First-principles data

r2SCAN on r2SCAN+rVV10 geometries gives a freestanding (-101)-oriented monoclinic HfO2 (P21/c) thin film with a thickness of 3 cation layers (adsorbate-free) (remark: not checked against measurements; the film left that phase as it relaxed, and what it became depends on the search) a surface excess energy per unit area relative to the parent crystal, averaged over both sides of 1.436 J m⁻², a ΔE vs. bulk monoclinic (P21/c) of 1036.6 meV per cation and a magnitude of the vacuum-level offset between the two faces of 0.00 eV.